First-principles data

## diamond cubic silicon, hydrogen interstitial, q = -1
r²SCAN results
d(H–Si) to the closest Si atom: 1.71 angstrom
bond-stretching force constant k between H and its nearest Si neighbor: 1.8 eV/Å²
hydrogen–silicon separation for the 2nd through 4th closest neighboring silicon atoms: 2.48 angstrom
H–Si stretching force constant for the 2nd to 4th nearest Si atoms: -0.7 eV/Å²
interatomic distance r between H and its 5th–7th closest Si atoms: 2.61 angstrom
k_stretch(H–Si) for the 5th–7th nearest Si: 0.9 eV/Å²